First-principles data

| crystal | symmetry | functional | result |
|---|---|---|---|
| cubic ZrFe2Sn | Fm-3m | PBEsol | v_L (polycrystal) 6.042 km/s; speed of sound (shear waves, polycrystal) 3.427 km/s; elastic-constant Debye temperature T_D 464.0 K |
| triclinic AlAsO4 | P1 | PBEsol | electron effective mass 0.67 m_0 |